Computed values

B2GP-PLYP-D3(BJ)//ωB97X-D3(BJ) predicts that the gas-phase dissociative electron attachment e⁻ + Ir(hfac)(cod) → Ir(hfac)⁻ + cod (cod: 1,5-cyclooctadiene, hfac: hexafluoroacetylacetonato) (remark: not checked against measurements) has a thermodynamic energy threshold E$_{thr}$ at 0 K of 4.04 eV. B2GP-PLYP-D3(BJ)//ωB97X-D3(BJ) predicts that the gas-phase ion-pair formation e⁻ + Fe(acac) → Fe⁺ + acac⁻ + e⁻ (acac: acetylacetonato) (remark: not checked against measurements; a ground state's spin is unsure) has a thermodynamic energy threshold E$_{thr}$ at 0 K of 8.45 eV. r2SCAN-D4//ωB97X-D3(BJ) gives the electron-induced dipolar dissociation of gaseous GeH$_2$(NH$_3$) into H⁻ and GeH(NH$_3$)⁺ (remark: not checked against measurements) a thermodynamic energy threshold E$_{thr}$ at 0 K of 8.74 eV. B2GP-PLYP-D3(BJ)//ωB97X-D3(BJ) gives the gas-phase dissociative electron attachment e⁻ + ZrCp(NMe2)2 → Zr(NMe2)2⁻ + Cp (remark: not checked against measurements; spin-contaminated) a thermodynamic energy threshold E$_{thr}$ at 0 K of 4.33 eV.